Simulation summary

K5Cr2S6 in Cc, monoclinic / r2SCAN+rVV10 / total magnetic moment per atom: 0.00 Bohr magnetons per atom
ScZr5Ru4 in P4/mmm, tetragonal / r2SCAN / absorption cross section per unit volume of a small sphere in water from 400 to 700 nm: 11 μm²/μm³ / absorption cross section per unit volume of a small sphere in water from 700 to 1350 nm: 4.5 μm²/μm³
HgCrMoF6 in P-31c, trigonal / r2SCAN+U / formation enthalpy: -2.45 eV atom⁻¹
Ba3Ag9Ga2 in Immm, orthorhombic / r2SCAN / hyperbolic bandwidth: 0.00 eV / ⟨ε_2^inter⟩ (800–2500 nm): 42
Zr2Ru3Sb2 in R3m, rhombohedral / r2SCAN / formation energy relative to the convex hull: 0.0 meV/atom / atomisation energy per atom: 5.75 eV atom⁻¹ / crystallographic density D_x: 9.42 g/cm3 / E_form (SOC): -0.694 eV atom⁻¹
GdRu2 in P6_3/mmc, hexagonal / r2SCAN / hyperbolic bandwidth: 0.00 eV / ⟨ε_2^inter⟩ (800–2500 nm): 54
CaPa2F11 in Ibam, orthorhombic / r2SCAN / site-resolved magnetic moment (Pa): 0.40 μB
C26H22Br2N2O2 in P-1, triclinic / r2SCAN+rVV10 / hole effective mass m_h* at 6° to the [1−10] axis: 6.5 mₑ / hole effective mass m_h* at 14° to the [110] axis: 9.0 mₑ / effective hole mass along a direction tilted 7° from the normal to the a–b plane: 28 mₑ
WPt3Cu2 in P4/mmm, tetragonal / r2SCAN / mean atomic volume: 14.1 Å3/atom
PuH2CP2O6 in C2/m, monoclinic / r2SCAN / conduction-band effective mass: 34.00 mₑ
BaF4 in P21/m / r2SCAN / density of states effective mass for electrons: 29 mₑ / effective density of states for electrons at T = 300 K: 3.9e+21 cm^-3 / energy distance from the lowest conduction band to the next: 0.00 eV / hole effective mass: 1.1 mₑ / DOS effective mass m*_DOS (holes): 13 mₑ / hole effective density of states (Nv) at 300 K: 1.1e+21 cm^-3
Hf5TaFe6 in Cmmm / r2SCAN / nearest-neighbour Ta–Fe distance: 2.65 Å / nearest-neighbour Hf–Fe distance: 2.67 Å
Sr8In2Sn in Immm / r2SCAN / product of resistivity and electron mean free path along the least favourable axis: 127 ×10⁻¹⁶ Ω m² / spin polarization P of the electric current: 33 %
CuZn2F6 in P4_2/mnm, tetragonal / r2SCAN shifted to the HSE06 gap / threshold energy for direct absorption of 1 per micrometer: 5.16 eV / calculated blueshift of the absorption onset from the bandgap: 0.73 eV / threshold energy for direct absorption of 10 per micrometer: 5.98 eV / absorption coefficient at 589 nm from direct transitions: 0.00 per μm / limiting efficiency of a 0.5-micrometre-thick solar cell based on the direct absorption spectrum: 0.0 %
Co2Sn3Se3 in R-3 / r2SCAN / elastic constant C11: 168 GPa / elastic constant C12: 45.2 GPa / elastic constant C13: 56.3 GPa / elastic constant C33: 165 GPa / elastic constant C44: 68.6 GPa / elastic constant C14: 12.1 GPa
LaCo4Si4 in I4/m, tetragonal / r2SCAN / product of resistivity and electron mean free path along the least favourable axis: 36.9 ×10⁻¹⁶ Ω m²
PbFe3(P2O7)2 in P2_1/c, monoclinic / r2SCAN+U / magnitude of the Fe spin magnetic moment with spin-orbit coupling: 3.49 μB
K2NpHfS4 in P2/m / r2SCAN / formation enthalpy: -1.80 eV atom⁻¹
MgGa2TeS6 in C2/c / r2SCAN / m_e*[010]: 0.58 mₑ / electron effective mass m_e* at 7° to [10−1]: 0.71 mₑ / electron effective mass m_e* at 27° to [101]: 2.9 mₑ
LaCo2SiP in I4mm, tetragonal / r2SCAN / μ_0M: 0.23 T / electron spin polarisation at ε_F: -5 %
La3Ga2CrO9 in P-3m1 / r2SCAN+U / 4p-projected electron count per Ga site in the occupied bands: 0.7 / Ga 4p-band center vs. VBM (occupied states): -5.01 eV / 3d-projected electron count per Cr site in the occupied bands: 4.1 / Cr 3d-band center vs. VBM (occupied states): -2.29 eV / 2p-projected electron count per O site in the occupied bands: 4.9 / O 2p-band center vs. VBM (occupied states): -3.22 eV
K2MgSnSe4 in I-42m / HSE06 / calculated minimum direct band gap: 2.99 eV / calculated E_g (with SOC): 2.85 eV / calculated direct band gap with SOC: 2.85 eV
SrPt6Ga12 in R-3m / r2SCAN / imaginary part of the interband dielectric function at 0.5 eV: 56 / imaginary part of the interband dielectric function at 0.75 eV: 36 / imaginary part of the interband dielectric function at 1 eV: 29 / imaginary part of the interband dielectric function at 1.25 eV: 34 / imaginary part of the interband dielectric function at 1.5 eV: 36 / imaginary part of the interband dielectric function at 2 eV: 30
MgRhSn2 in Cmcm, orthorhombic / r2SCAN / formation enthalpy: -0.40 eV atom⁻¹
TiRuGa in I4mm, tetragonal / r2SCAN / Fermi-level DOS projected onto Ti 3d orbitals (per eV per Ti atom): 0.62 / Fermi-level DOS projected onto Ru 4d orbitals (per eV per Ru atom): 0.24 / Fermi-level DOS projected onto Ga 4s orbitals (per eV per Ga atom): 0.010 / Fermi-level DOS projected onto Ga 4p orbitals (per eV per Ga atom): 0.081
Sc3NiPt2Sn3 in P-62m, hexagonal / r2SCAN / bare Drude plasma energy: 3.23 eV / unscreened plasma energy (minimum over polarisation directions): 1.31 eV / position of the lowest plasmon resonance: 14.12 eV / opaque-surface solar absorptance α_sol: 45 % / T_vis of a 10 nm film: 22 % / hyperbolic bandwidth: 0.21 eV
KBH4 in R-3m / r2SCAN / formation enthalpy: -0.45 eV atom⁻¹; vs experimental value: KBH4 (Fm-3m): formation enthalpy = -227.4 kJ/mol (298 K)
CdFe2I2Br6 in P-3 / r2SCAN+U+rVV10 shifted to the HSE06 gap / refractive index n (λ → ∞): 2.09 / high-frequency dielectric constant ε_∞: 4.36 / RI at 589 nm: 3.10 / Δn(λ → ∞): 0.245 / refractive-index anisotropy at 589 nm: 1.932 / threshold energy for direct absorption of 1 per micrometer: 2.01 eV
Y2AuSi3 in Fmmm, orthorhombic / r2SCAN / shear modulus of elasticity: 66.2 GPa / E-modulus: 165 GPa / Poisson's ratio: 0.25 / crystallographic density D_x: 6.41 g/cm3 / bulk modulus: 104 GPa / elastic anisotropy (universal index): 0.23
Sr2Au7Sb in P-4m2, tetragonal / r2SCAN / average Bader volume of Sr: 19.0 Å3 / average Bader volume of Au: 24.3 Å3 / average Bader volume of Sb: 24.3 Å3
RaLa2PdO5 in P4/mbm, tetragonal / r2SCAN / conduction-band effective mass: 7.50 mₑ
YCu11Si in C2/m, monoclinic / r2SCAN / formation enthalpy: -0.14 eV atom⁻¹